Crystal	Space group	System	Functional	Remark	Result
PbGeO<sub>2</sub>	-	free-standing 2D crystal	WC	-	conduction band minimum below the vacuum level 2.25 eV
GeSiO<sub>4</sub>	#4	ε_[100] = +3%, uniaxial	HSE06@PBE	-	theoretical E<sub>gap</sub> 6.08 eV
cubic double perovskite Ba<sub>2</sub>BiSbO<sub>6</sub>	-	-	MACE-MPA-0+D3(BJ) (machine-learned potential)	-	incompressibility 130 GPa
HfWO5	Pmc21	-	DFT (PBE)	doubtful	conduction-band effective mass 1.01 m_0